Within HSE, the point defect Sb_Si in orthorhombic NiSi [Pmmn] (1 in every 16 substituted) is found to have a density of states within about 0.4 eV of the Fermi level of 0.259 states/eV per atom. Within GGA-PBEsol, Y4BiAsTe2 [P2/m] is found to have a density of states within about 0.4 eV of the Fermi level of 0.378 states/eV per atom. Within GGA-PBEsol, the point defect Ag_Pd in rhombohedral AuPd6Ba2B [R-3m] (1 in every 24 substituted) is found to have a density of states within about 0.4 eV of the Fermi level of 0.283 states/eV per atom. fcc Pd was studied in rMS-RPBEl, where its density of states within about 0.4 eV of the Fermi level equals 1.708 states/eV per atom. Within DFT-LDA, a neutral Ag vacancy (site 3 of 4) in Ag5In2Sn [Pmmm] (32-atom cell) (remark: doubtful: the k-mesh, or the interpolation on it, may be too coarse) is found to have a density of states within about 0.4 eV of the Fermi level of 0.332 states/eV per atom. Within HSE, Ir substituting for Pt in L12 PtNi3 [Pm-3m] (1 in 8) (remark: doubtful: the cells may be in different spin or electronic states, so their differences needn't come from the stated change) is found to have a density of states within about 0.4 eV of the Fermi level of 0.376 states/eV per atom, a spin polarisation near the Fermi level of -55.98 %, a net spin moment of the cell of 26.46 μB and a largest spin moment on one atom of 1.158 μB. Within r²SCAN, the point defect P_N (site 1 of 6) in rhombohedral Al3B4N6As [R3m] (4.17% P-doped) is found to have a density of states within about 0.4 eV of the Fermi level of 0.043 states/eV per atom. Within HSE03, the neutral point defect V_Ti in hexagonal Al3NiIr2Ti3 [P-62m] (cell size N_atoms = 27) is found to have a density of states within about 0.4 eV of the Fermi level of 0.456 states/eV per atom. Within HSE03, monoclinic BiSc4Se2 [P21/m] is found to have a density of states within about 0.4 eV of the Fermi level of 0.517 states/eV per atom. Within GGA-PBEsol, the neutral point defect V_Cu in tetragonal SnCuPd2 [P4/mmm] (cell size N_atoms = 32) is found to have a density of states within about 0.4 eV of the Fermi level of 0.464 states/eV per atom. Within rev-vdW-DF2, monoclinic NbMoAs3 [C2/m] is found to have a density of states within about 0.4 eV of the Fermi level of 0.476 states/eV per atom. The neutral point defect V_Al in hexagonal Al3CuLa2 [P63/mmc] (cell size N_atoms = 36) was studied in HSE, where its density of states within about 0.4 eV of the Fermi level equals 0.468 states/eV per atom. Within r²SCAN, the point defect Al_Ni (next to 4 Fe and 8 Ni) in tetragonal Ni5PdPtFe [P4/mmm] (1 in every 20 substituted) is found to have a density of states within about 0.4 eV of the Fermi level of 0.865 states/eV per atom, a spin polarisation near the Fermi level of -55.54 %, a net spin moment of the cell of 26.95 μB and a largest spin moment on one atom of 3.159 μB. Within r²SCAN, Fe6GaGe [Fm-3m] is found to have a density of states within about 0.4 eV of the Fermi level of 0.456 states/eV per atom, a spin polarisation near the Fermi level of -15.39 %, a shear modulus (Hill average) of 69.24 GPa, a Young's modulus (Hill average) of 181.4 GPa, a largest spin moment on one atom of 2.605 μB and an energy of mixing from Fe3Ge and Fe3Ga in the Pm-3m structure of -2.008 meV/atom. tetragonal AlAu5Ca [I-4m2] was studied in GGA-PBEsol, where its density of states within about 0.4 eV of the Fermi level equals 0.352 states/eV per atom. Within GGA-PBEsol, tetragonal Ni9MgGe2 [P4/mmm] is found to have a density of states within about 0.4 eV of the Fermi level of 0.940 states/eV per atom, a spin polarisation near the Fermi level of -18.66 % and a largest spin moment on one atom of 0.301 μB. The point defect Au_Pd (12-fold site) in monoclinic NiPd2 [C2/m] (1 in every 24 substituted) was studied in r²SCAN, where its density of states within about 0.4 eV of the Fermi level equals 0.820 states/eV per atom, its spin polarisation near the Fermi level equals -57.43 %, its net spin moment of the cell equals 18.97 μB and its largest spin moment on one atom equals 1.152 μB. Within r2SCAN+rVV10, tetragonal PtRu [P4/nmm] is found to have a density of states within about 0.4 eV of the Fermi level of 0.856 states/eV per atom. hexagonal CuPd2Pt6 [P-6m2] was studied in DFT-LDA, where its density of states within about 0.4 eV of the Fermi level equals 1.270 states/eV per atom. The point defect Zn_Ag (next to 9 Ag and 3 Au) in hexagonal Ag5Au [P-62m] (1 in every 30 substituted) was studied in GGA-PBEsol (remark: doubtful), where its density of states within about 0.4 eV of the Fermi level equals 0.292 states/eV per atom. Within GGA-PBEsol, the point defect Ga_Cu in tetragonal Cu2PtMn [I4/mmm] (25% Ga-doped) is found to have a density of states within about 0.4 eV of the Fermi level of 0.384 states/eV per atom, a spin polarisation near the Fermi level of -18.24 %, a net spin moment of the cell of 7.927 μB and a largest spin moment on one atom of 3.630 μB. The point defect Zr_Ta in L12 Rh3Ta (1 in every 8 substituted) was studied in TPSS, where its density of states within about 0.4 eV of the Fermi level equals 0.627 states/eV per atom. The point defect Ga_Pt in tetragonal PdPt2 [I4/mmm] (1 in every 18 substituted) was studied in HISS, where its density of states within about 0.4 eV of the Fermi level equals 0.896 states/eV per atom. Within GGA-PBEsol, the point defect Ti_Sc in rhombohedral Sc3C2 [R-3c] (1 in every 18 substituted) is found to have a density of states within about 0.4 eV of the Fermi level of 0.667 states/eV per atom. Within GGA-PBEsol, a neutral V-on-Cu antisite in VCuGa2 [P4/mmm] (32-atom cell) is found to have a density of states within about 0.4 eV of the Fermi level of 0.511 states/eV per atom. Within r²SCAN, rhombohedral NiPtIr2La6 [R3] is found to have a density of states within about 0.4 eV of the Fermi level of 0.745 states/eV per atom. Y5Ge3 [P63/mcm] was studied in r2SCAN+rVV10, where its density of states within about 0.4 eV of the Fermi level equals 0.521 states/eV per atom. tetragonal AlCu2 [I41/amd] was studied in vdW-DF3-opt1, where its density of states within about 0.4 eV of the Fermi level equals 0.242 states/eV per atom. tetragonal FeMn2GeN [I4/mcm] was studied in LAK (remark: doubtful: a missing or small moment may come from starting with too little spin, or none), where its density of states within about 0.4 eV of the Fermi level equals 0.680 states/eV per atom. Within r²SCAN, the point defect Ta_Ti in tetragonal Fe3Ti2Sc [P4/mmm] (1 in every 8 substituted) is found to have a density of states within about 0.4 eV of the Fermi level of 0.500 states/eV per atom. Be substituting for Co in L12 TaCo3 [Pm-3m] (8.33% Be) was studied in r2SCAN+SOC, where its density of states within about 0.4 eV of the Fermi level equals 0.775 states/eV per atom. Within DFT-LDA, the point defect Se_P in hexagonal Pb3Zr5P [P63/mcm] (1 in every 4 substituted) is found to have a density of states within about 0.4 eV of the Fermi level of 0.552 states/eV per atom.